DFT results

Compound & System & Functional & Remark & Result \\
\hline
a-In–Ga–Zn–O with cation ratio In:Ga:Zn = 1:4:1 & O atom (bonded to 1 In and 2 Ga; 3.92 Å from the defect) at an O vacancy (charge +2; the missing O was bonded to 3 Ga; nearest metals Ga at 2.0 Å, Ga at 2.1 Å, Ga at 2.2 Å, Ga at 2.9 Å and Ga at 3.5 Å) & HSE06 on r²SCAN geometries & such values missed their lab check; a learned potential made the glass; includes a lasting rearrangement of the glass & quadrupole coupling C_Q of ¹⁷O 5.11 MHz \\
InGaZnO$_4$ (amorphous, quench rate = 270 K/ps) & O atom (bonded to 3 Zn; 3.39 Å from the defect) at an O vacancy holding two H (charge 0; as two H on metals; the missing O was bonded to 2 Ga and 1 Zn; nearest metals Zn at 1.8 Å, Ga at 2.0 Å, Ga at 2.2 Å, In at 3.6 Å and Zn at 3.7 Å) & LAK on r²SCAN geometries & such values missed their lab check; a learned potential made the glass; includes a lasting rearrangement of the glass & quadrupole coupling C_Q of ¹⁷O 5.40 MHz \\
amorphous In-Ga-Zn oxide (In:Ga:Zn = 3:2:1) & O atom (bonded to 2 In and 1 Ga; to 2 In and 2 Ga without the defect; 2.56 Å from the defect) at an O vacancy (charge +2; the missing O was bonded to 4 In; nearest metals In at 2.4 Å, In at 2.6 Å, In at 2.6 Å, In at 2.7 Å and Ga at 3.8 Å) & DFT-r2SCAN & such values missed their lab check; a learned potential made the glass & quadrupole coupling C_Q of ¹⁷O 4.71 MHz; field-gradient asymmetry η 0.32 \\
a-In–Ga–Zn–O with cation ratio In:Ga:Zn = 1:1:2 & O atom (bonded to 3 In and 1 Ga at 1.85 to 2.37 Å), defect-free, quenched sample 3 & LAK on r²SCAN geometries & such values missed their lab check; a learned potential made the glass & quadrupole coupling C_Q of ¹⁷O -3.07 MHz \\
a-In–Ga–Zn–O with cation ratio In:Ga:Zn = 4:2:3 & O atom (bonded to 1 In, 1 Ga and 1 Zn; 3.49 Å from the defect) at interstitial H (charge -1; as H on metal; nearest metals In at 1.8 Å, Zn at 1.8 Å, Ga at 2.8 Å, In at 2.9 Å and Zn at 3.0 Å) & LAK on r²SCAN geometries & such values missed their lab check; a learned potential made the glass; usually not the lowest form at this charge & quadrupole coupling C_Q of ¹⁷O 5.08 MHz \\
a-In–Ga–Zn–O with cation ratio In:Ga:Zn = 2:1:1 & O atom (bonded to 3 In; 2.88 Å from the defect) at interstitial H (charge -1; as H on metal; nearest metals In at 1.9 Å, In at 2.0 Å, Ga at 3.2 Å, Ga at 3.3 Å and In at 3.3 Å) & HSE06 on r²SCAN geometries & such values missed their lab check; a learned potential made the glass; usually not the lowest form at this charge & quadrupole coupling C_Q of ¹⁷O 4.32 MHz \\
a-In–Ga–Zn–O with cation ratio In:Ga:Zn = 2:2:1 & O atom (bonded to 1 In and 3 Ga at 1.95 to 2.06 Å), defect-free, quenched sample 5 & HSE06 on r²SCAN geometries & such values missed their lab check; a learned potential made the glass & quadrupole coupling C_Q of ¹⁷O 2.33 MHz \\
amorphous Ga-Zn-O with Ga:Zn = 1:2 & O atom (bonded to 4 Zn; 3.82 Å from the defect) at interstitial H (charge -1; as H on metal; nearest metals Zn at 1.7 Å, Zn at 1.7 Å, Zn at 2.8 Å, Ga at 2.8 Å and Zn at 3.1 Å) & DFT-r2SCAN & such values missed their lab check; a learned potential made the glass; usually not the lowest form at this charge & quadrupole coupling C_Q of ¹⁷O 2.46 MHz; field-gradient asymmetry η 0.54 \\